formula, symmetry, functional, result
tetragonal MgMn4Sn6, I-42m, DFT-r2SCAN, principal EFG component Vzz at the Mg site -0.44 ×10²¹ V/m²; EFG asymmetry parameter η at the Mg site 0.81; magnitude of e²qQ/h at the Mg site 2.11 MHz; highest Mg NQR frequency 0.577 MHz; principal EFG component Vzz at the Mn site 4.66 ×10²¹ V/m²; EFG asymmetry parameter η at the Mn site 0.66
tetragonal FeGa2Se4, I-4, DFT-r2SCAN, bulk modulus K 41 GPa